Calculated properties

Task: estimate the r²SCANh result for trigonal Mg3In28CrN32 [P3m1].
Answer: formation energy -0.2 eV per atom

Task: estimate the r²SCAN+rVV10 result for orthorhombic Sr3ScAlN4 [Pnna].
Answer: formation energy -1.3 eV per atom

Q: What does DFT-r2SCAN give for Ruddlesden-Popper bilayer calcium ruthenate?
A: The formation energy is -2.3 eV per atom.

Task: estimate the r²SCAN+rVV10 result for orthorhombic MgBeI4 [I222].
Answer: formation energy -0.9 eV per atom